Calculated properties

formula; space group; method; enthalpy of formation [eV per atom]
Pt7Sn3; C2/m, monoclinic; DFT-r2SCAN; -0.36
AgBiP2S6; P21, monoclinic; r²SCAN+rVV10; -0.34